{"formula": "Ca6Mg2N", "sg": "Fm-3m", "case": "neutral N vacancy, 36-atom cell, from the pure elements", "xc": "LDA", "remark": "doubtful: it includes the strain energy of another functional's geometry", "formation energy [eV]": 3.22}
{"formula": "Pb3SnS3Se", "sg": "#8", "case": "neutral Pb-site vacancy (site 6 of 6), relative to the pure elements, supercell of 48 atoms", "xc": "r2SCAN", "remark": "doubtful: it includes the strain energy of another functional's geometry", "formation energy [eV]": 1.40}